COOH adsorbed on the ScSi (010) face terminated by scandium and silicon (c axis shortest, b axis longest)
functional: r2SCAN+rVV10//rev-vdW-DF2
remark: the same calculation in rev-vdW-DF2 missed its lab check; the program warned about an electronic state
formation energy relative to H$_{2}$O(g), CH$_{4}$(g) and H$_{2}$(g): 0.81 eV

Ru(0001) with adsorbed CH$_{2}$CHC
functional: rev-vdW-DF2
remark: this method missed its lab check
E$_{form}$ using CH$_{4}$ gas and H$_{2}$ gas as references: 2.17 eV

adsorption system Si(CH$_{3}$)$_{2}$(N(CH$_{3}$)$_{2}$) on molybdenum (110)
functional: rev-vdW-DF2
remark: this method missed its lab check
formation energy referenced to gas-phase CH$_{4}$, NH$_{3}$, SiH$_{4}$ and H$_{2}$: -0.09 eV

Rh(CH3C(O)CHC(CH2)O)(acac)2 adsorbed on Rh(111), acac: acetylacetonate
functional: rev-vdW-DF2
remark: this method missed its lab check
formation energy relative to Rh(s), CH$_{4}$(g), H$_{2}$O(g) and H$_{2}$(g): 13.60 eV